Simulation summary

Crystal; Space group; Case; Theory; Remark; Specific surface energy [J/m2]; lab value
InP (indium phosphide); P4_2/mnm; (001) slab, 14.6 Å thin film; DFT (r2SCAN); -; 0.70; InP (F-43m): surface energy 0.86 J/m² ((110) face, fracture surface energy)
intermetallic LaPt4CuGa2(11-20) surface; R-3m; 4.2 Å thin film; DFT-PBEsol; -; 1.42; -
Fe3Co2Ni; P3m1; (11-20) surface, 6.1 Å film; PET-OMat-S (machine-learned potential); not the ground state; 2.42; -
sodium tantalum nitride NaTaN2; I-42d; (110) slab, 3.8 Å thin film; HISS; doubtful: it includes the strain energy of another functional's geometry; 2.03; -
weissbergite (thallium antimony sulfide); P-1; (001) slab, 11.2 Å thin film; DFT (r2SCAN); -; 0.16; -
intermetallic Nb8Au(101) surface; I4/mmm; 6.4 Å thin film; MS1; doubtful: it includes the strain energy of another functional's geometry; 2.50; -
Y3NiSn5; P-62m; (10-10) surface, 13.3 Å film; DFT-PBEsol; -; 0.65; -
titanium tungsten aluminum carbide Ti3WAl2C2; P3m1; (11-20) slab, 6.0 Å thin film; hybrid DFT (HSE06); doubtful: it includes the strain energy of another functional's geometry; 2.75; -
intermetallic TiTaNbRh(110) surface; F-43m; 8.9 Å thin film; DFT (r2SCAN); -; 2.35; -
GeSi6C(11-20) surface; R3m; 5.5 Å thin film; DFT (r2SCAN); -; 1.27; -
CsSnSbBr6; P312; (11-20) surface, 7.4 Å film; PET-OMAD-S (machine-learned potential); -; 0.10; -
barium zinc selenide BaZnSe2; P4_2/m; (101) slab, 12.8 Å thin film; DFT (LDA); doubtful: it includes the strain energy of another functional's geometry; 0.48; -
intermetallic MnNi5(010) surface; Cmmm; 5.2 Å thin film; DFT-PBEsol; -; 2.62; -
YAgS2; P3m1; (11-20) surface, 4.0 Å film; PET-OMat-S (machine-learned potential); -; 0.42; -
Ta2Nb2Ru; I4/mmm; (110) surface, 6.8 Å film; SevenNet-l3i5 (machine-learned potential); -; 2.02; -
RhCu3Ga3; P63/m; (0001) surface, 6.2 Å film; DFT (r2SCAN); -; 1.14; -